We ran r2SCAN on Ba3Am2O5Te (space group Pmmm) and found that its maximum local magnetic moment is 5.18 μB and its net magnetization is 0.00 T.
We ran r2SCAN+rVV10 on Sr2ZnO2Br2 (space group I4/mmm) and found that its formation energy from the elements is -2.42 eV/atom.